{"compound": "Ni3Si", "space_group": "No. 221", "system": "I interstitial (I_i), another low site, I takes a site of Si and pushes that atom out, I next to 11 Ni, one Si atom moved from its own site to a site of Ni, host Ni displaced off the lattice sites, 0.20 Å from the nearest ideal Si site", "method": "r2SCAN meta-GGA", "remark": "not checked against measurements; the lowest interstitial has a host atom off its site, which may take a high barrier to reach; the whole cell distorts with the interstitial, so it may depend much on the cell's size; the small cell strains the interstitial, raising its energy", "relative energy (above r2SCAN's most stable site, which has I next to 12 Ni, host Ni/Si displaced off the lattice sites; without zero-point energy) [eV]": 0.07}
{"compound": "TaN", "space_group": "P-62m", "system": "interstitial C, another low site, C takes a site of N and pushes that atom out, C next to 5 Ta, host N displaced off the lattice sites, 0.02 Å from the nearest ideal N site, displaced host atom 3.9 Å away", "method": "r2SCAN meta-GGA", "remark": "not checked against measurements; the lowest interstitial has a host atom off its site, which may take a high barrier to reach", "relative energy (above r2SCAN's most stable site, which has C next to 5 Ta, host N displaced off the lattice sites; without zero-point energy) [eV]": 0.04}
{"compound": "Nb2N", "space_group": "No. 162", "system": "Cl interstitial (Cl_i), another low site, Cl next to 6 Nb and 1 N, host N displaced off the lattice sites, 2.07 Å from the nearest ideal Nb site", "method": "r2SCAN+rVV10 on rescaled r2SCAN geometries", "remark": "not checked against measurements; the lowest interstitial has a host atom off its site, which may take a high barrier to reach", "relative energy (above r2SCAN's most stable site, which has Cl next to 6 Nb and 1 N, host N displaced off the lattice sites; without zero-point energy) [eV]": 0.06}
{"compound": "TiSi2", "space_group": "No. 63", "system": "C interstitial (C_i), another low site, C next to 3 Si and 2 Ti, 1.77 Å from the nearest ideal Ti site", "method": "PBEsol on rescaled r2SCAN geometries", "remark": "not checked against measurements", "relative energy (above r2SCAN's most stable site, which has C next to 3 Si and 2 Ti; without zero-point energy) [eV]": 0.11}